Simulation summary

AuInMg2S4 (I-42m, #121), +2% biaxial strain in the (001) plane by r²SCAN => calculated lowest direct bandgap 1.580 eV
La2Te2HF (P-6m2) by BLYP => calculated lowest direct bandgap 1.780 eV
AgCo2Ge4 (R-3m, #166) by PBEsol => minimum optical phonon frequency ω_min at the Γ point (imaginary modes negative) 77.57 cm⁻¹
As2Se5Sn2 (P3m1, #156) by rev-vdW-DF2 => energy relative to the P-3m1 ordering with 29% unlike pairs 1.085 meV atom⁻¹
BiPd6Ta (P4/mmm, #123) by r²SCAN => average DOS within approximately ±0.2 eV of the Fermi level 0.620 states/eV per atom
Br6NaV (F-43m, #216) by HSE06 => photon energy at which the absorption coefficient reaches 10 μm⁻¹ 1.658 eV, reflectance (589 nm) 28.25 %, refractive index at a wavelength of 589 nm 1.729, extinction coefficient at 589 nm 1.481, refractive index at a wavelength of 193 nm 1.257, extinction coefficient at 193 nm 0.911
Ca2O4Sn (Pbam, #55), +2% biaxial strain in the (100) plane by PET-MAD-S 1.6 (machine-learned potential) => energy relative to the unstrained structure 7.903 meV atom⁻¹, avg. in-plane stress (+ = tension) 4.753 GPa
Zn7Se5Te2 (R3m) by MACE-MPA-0 (machine-learned potential) => bulk modulus 51 GPa
Hg6Mg2Sr (Immm, #71) by PBEsol => unit cell dimension a 3.673 Å, b lattice parameter 8.261 Å, cell parameter along the c axis 14.13 Å, crystal density 10.37 g/cm^3, mean nearest-neighbour (NN) spacing 2.908 Å
Ge5Si2 (R3m, #160), at 1.5 GPa by GFN1-xTB (tight binding) (remark: doubtful: the gap is so narrow that the bands may be inverted) => hole effective mass (harmonic mean over directions) 0.091 m_e
IrMo3V4 (P4/mmm, #123) by SevenNet-0 (machine-learned potential) => mean atomic volume 14 Å^3/atom
Cu2Sb-type AlGeMn, -0.75% biaxial strain in the (001) plane by HISS => magnetic moment per atom 1.1 Bohr magnetons per atom [observed: unstrained AlGeMn (Cu2Sb type, P4/nmm): saturation moment per atom = 0.567 μB (spontaneous moment)]
Zr6C2O (P42/mnm) by PBEsol => elastic modulus C33 328.7 GPa, elastic modulus C44 104.7 GPa, Poisson's ratio (Hill) 0.280, vL (polycrystal) 6.569 km s⁻¹, vt (polycrystal) 3.631 km s⁻¹, θD^el 475.4 K
AlMo3Pt12 (P4/mmm, #123) by HSE06 (remark: doubtful: it includes the strain energy of another functional's geometry) => E_f -0.4 eV atom⁻¹
B2H12N2Si2 (P2_1/c, #14) by DD-RSH-CAM => calculated lowest direct bandgap 6.970 eV
Y3ScPt4Ag4 (Cm), +1.2% uniaxial strain along [100] by HSE06 => average DOS within approximately ±0.4 eV of the Fermi level 0.399 states/eV per atom, energy relative to the unstrained structure 0.638 meV atom⁻¹, longitudinal stress in uniaxial tension (+) or compression (−) 0.880 GPa